Al₅AsSb₄ in Imm2 by r2SCAN meta-GGA -> longest distance from Sb to its first shell of neighbours 2.680 Å
Ga₃AlN₃Sb in Cm, ε_biax = -2.4% in the (001) plane by r2SCAN meta-GGA -> longest distance from Sb to its first shell of neighbours 2.461 Å, strain normal to the (001) plane 2.986 %